First-principles data

Ca2MgSn5 (space group Pbam) by r2SCAN meta-GGA => Sn 5s electron count per atom (filled states) 1.7, occupied Sn 5s band center relative to the Fermi level -6.93 eV, Sn 5p electron count per atom (filled states) 3.0, occupied Sn 5p band center relative to the Fermi level -2.57 eV